First-principles data

Crystal	Space group	Case	Theory	Remark	Result	lab value
CsRbAg2Se2	P4mm	-	r2SCAN	-	density 5.502 g/cm³; mean distance to the nearest neighbour 3.040 Å; lattice constant a 4.680 Å; lattice constant c 8.158 Å; mean distance from the Ag site to its 4 nearest neighbours 2.810 Å	-
PbSnO3	R-3	-	r2SCAN	doubtful: two programs disagree under PBEsol	density 7.131 g/cm³; lattice constant c 20.45 Å; mean distance from the Pb site to its 6 nearest neighbours 2.951 Å	PbSnO3 (phase not stated): density 8.1 g/cm³
Y6C3Se2S	C2/m	-	r2SCAN	-	density 5.300 g/cm³; mean distance to the nearest neighbour 2.620 Å; lattice constant a 6.504 Å; lattice constant b 11.26 Å; lattice constant c 6.847 Å; β of the conventional cell 108.4 °	-
intermetallic CsLi2Bi	Pmmn	-	r2SCAN	-	density 4.371 g/cm³; mean distance to the nearest neighbour 3.077 Å; lattice constant a 4.916 Å; lattice constant b 7.659 Å; lattice constant c 7.179 Å; mean distance from the Li site to its 6 nearest neighbours 2.874 Å	-
NaTlFe2Se4 (sodium thallium iron selenide)	C2	-	PBEsol	-	density 5.758 g/cm³; mean distance to the nearest neighbour 2.503 Å; lattice constant a 7.108 Å; lattice constant b 11.01 Å; lattice constant c 5.322 Å; β of the conventional cell 114.9 °	-
Zn4Sb2IBr	I-4	-	r2SCAN	-	density 4.968 g/cm³; mean distance to the nearest neighbour 2.621 Å; lattice constant a 6.136 Å; lattice constant c 12.64 Å; mean distance from the Sb site to its 4 nearest neighbours 2.556 Å	-
Li2BaSrP2 (lithium barium strontium phosphide)	Imm2	-	PBEsol	-	density 3.592 g/cm³; mean distance to the nearest neighbour 2.763 Å; lattice constant a 4.410 Å; lattice constant b 16.48 Å; lattice constant c 7.653 Å; mean distance from Ba to its 12 nearest neighbours 3.290 Å	-
TaNb5N10	Cm	-	r2SCAN	-	density 6.353 g/cm³; mean distance to the nearest neighbour 1.988 Å; lattice constant a 10.30 Å; lattice constant b 3.865 Å; lattice constant c 10.32 Å; β of the conventional cell 90.05 °	-
RbLiZnS2 (rubidium lithium zinc sulfide)	I-4m2	-	r2SCAN	-	density 3.415 g/cm³; mean distance to the nearest neighbour 2.613 Å; lattice constant a 3.986 Å; lattice constant c 13.59 Å; mean distance from the S site to its 4 nearest neighbours 2.391 Å	-
YSF	Pnma	-	r2SCAN	-	density 4.024 g/cm³; mean distance to the nearest neighbour 2.432 Å; lattice constant a 6.601 Å; lattice constant b 3.947 Å; lattice constant c 8.868 Å; mean distance from the Y site to its 3 nearest neighbours 2.310 Å	YSF (hexagonal β, P63/mmc): density 3.97 g/cm³ (X-ray density)
BaHfAs2O8	C2/m	-	HSE06	-	density 5.094 g/cm³; mean distance to the nearest neighbour 1.800 Å; lattice constant a 8.729 Å; lattice constant b 5.563 Å; lattice constant c 7.980 Å; β of the conventional cell 92.67 °	-
Ag2Fe2SeTe3	C2	-	r2SCAN	not the ground state	density 5.764 g/cm³; mean distance to the nearest neighbour 2.541 Å; lattice constant a 13.39 Å; lattice constant b 6.199 Å; lattice constant c 6.142 Å; β of the conventional cell 116.9 °	-
NaCl-type CaTe	-	-3.6% biaxial strain in the (001) plane	PBEsol	-	density 4.743 g/cm³; mean distance to the nearest neighbour 3.036 Å; shortest distance from Te to its first shell of neighbours 3.036 Å; longest distance from Te to its first shell of neighbours 3.184 Å; strain normal to the (001) plane 1.077 %	unstrained CaTe (B1, Fm-3m): density 4.33 g/cm³
LiRuAs2O6	R3	-	PBEsol	not the ground state	density 4.599 g/cm³; mean distance to the nearest neighbour 1.864 Å; lattice constant a 5.473 Å	-
KCa2Cd2As3 (potassium calcium cadmium arsenide)	R-3m	-	r2SCAN	-	density 4.015 g/cm³; mean distance to the nearest neighbour 2.863 Å; lattice constant a 4.536 Å; lattice constant c 39.61 Å; mean distance from the Ca site to its 4 nearest neighbours 2.946 Å	-
Cs4Au2PBi	Amm2	-	r2SCAN	-	density 6.050 g/cm³; mean distance to the nearest neighbour 3.073 Å; lattice constant a 7.154 Å; lattice constant b 11.47 Å; lattice constant c 7.793 Å; mean distance from the Bi site to its 2 nearest neighbours 2.773 Å	-
Lu2NbVO8 (lutetium niobium vanadium oxide)	I-4	-	HSE06	-	density 7.309 g/cm³; mean distance to the nearest neighbour 1.871 Å; lattice constant a 5.076 Å; lattice constant c 10.96 Å; mean distance from V to its 4 nearest neighbours 1.719 Å; mean distance from Nb to its 4 nearest neighbours 1.856 Å	-
Zr3N2S	P63/mmc	-	r2SCAN	-	density 6.681 g/cm³; mean distance to the nearest neighbour 2.355 Å; lattice constant a 3.291 Å; lattice constant c 17.69 Å; mean distance from the N site to its 6 nearest neighbours 2.303 Å	-
intermetallic Ti2CoAl8	P4/mmm	-	r2SCAN	-	density 3.673 g/cm³; mean distance to the nearest neighbour 2.612 Å; lattice constant a 4.007 Å; lattice constant c 10.43 Å; mean distance from the Ti site to its 12 nearest neighbours 2.812 Å	-
TiGeO4	I41/a	-	r2SCAN	-	density 5.395 g/cm³; mean distance to the nearest neighbour 1.806 Å; lattice constant a 4.692 Å; lattice constant c 10.32 Å; mean distance from Ti to its 8 nearest neighbours 2.108 Å	-
HfZrSn2S8 (hafnium zirconium tin sulfide)	C2/m	-	r2SCAN+D3(BJ)	-	density 4.601 g/cm³; mean distance to the nearest neighbour 2.545 Å; lattice constant a 11.83 Å; lattice constant b 7.289 Å; lattice constant c 8.606 Å; β of the conventional cell 132.0 °	-
LaLuCu2O4 (lanthanum lutetium copper oxide)	P-3m1	-	HSE06	-	density 6.360 g/cm³; mean distance to the nearest neighbour 1.952 Å; lattice constant a 3.649 Å; lattice constant c 11.43 Å; mean distance from the Lu site to its 6 nearest neighbours 2.311 Å	-
V2Mn3	I4/mmm	-	r2SCAN	doubtful: a missing or small moment may come from starting with too little spin, or none	density 7.750 g/cm³; mean distance to the nearest neighbour 2.452 Å; lattice constant a 2.839 Å; lattice constant c 14.18 Å; mean distance from the Mn site to its first shell of neighbours 2.560 Å	-
C40 VSi2	-	-	r2SCAN	-	density 4.747 g/cm³; mean distance to the nearest neighbour 2.472 Å; lattice constant a 4.532 Å; lattice constant c 6.321 Å; mean distance from the V site to its 10 nearest neighbours 2.565 Å	density 4.63 g/cm³ (C40), a = 4.562, c = 6.359 Å (hexagonal, CrSi2 type)
K3NaN4Br2	Cm	-	r2SCAN	-	density 2.501 g/cm³; mean distance to the nearest neighbour 2.137 Å; lattice constant a 14.87 Å; lattice constant b 4.247 Å; lattice constant c 7.526 Å; β of the conventional cell 95.84 °	-
CdPb3Se3Te	R3m	-	PBEsol	-	density 7.407 g/cm³; mean distance to the nearest neighbour 2.739 Å; lattice constant a 10.11 Å; lattice constant c 8.346 Å; mean distance from the Pb site to its 4 nearest neighbours 3.020 Å	-
ScNi2Si2 (scandium nickel silicide)	I4/mmm	-	PBEsol	-	density 5.361 g/cm³; mean distance to the nearest neighbour 2.381 Å; lattice constant a 3.766 Å; lattice constant c 9.542 Å; mean distance from the Sc site to its 16 nearest neighbours 2.971 Å	a = 3.806, c = 9.579 Å (tetragonal)
LiNaO (lithium sodium oxide)	P4/nmm	-	HSE06	-	density 2.065 g/cm³; mean distance to the nearest neighbour 1.929 Å; lattice constant a 3.699 Å; lattice constant c 5.397 Å; mean distance from the Li site to its first shell of neighbours 1.753 Å	-
Hf2AuNi	Amm2	-	r2SCAN	-	density 14.09 g/cm³; mean distance to the nearest neighbour 2.684 Å; lattice constant a 4.191 Å; lattice constant b 3.376 Å; lattice constant c 10.21 Å; mean distance from the Au site to its 9 nearest neighbours 2.789 Å	-
intermetallic TiNbIn	I4mm	-	r2SCAN	-	density 7.527 g/cm³; mean distance to the nearest neighbour 2.855 Å; lattice constant a 3.437 Å; lattice constant c 9.548 Å; mean distance from the Ti site to its 14 nearest neighbours 3.089 Å	-
LaYO3	P63/mmc	-	HSE06	-	density 5.518 g/cm³; mean distance to the nearest neighbour 2.258 Å; lattice constant a 3.842 Å; lattice constant c 12.99 Å; mean distance from the Y site to its 5 nearest neighbours 2.213 Å	-
Ba2FeAgO6 (barium iron silver oxide)	Fm-3m	-	PBEsol	not the ground state	density 6.933 g/cm³; mean distance to the nearest neighbour 2.086 Å; lattice constant a 8.000 Å; mean distance from the Ba site to its 9 nearest neighbours 2.832 Å	-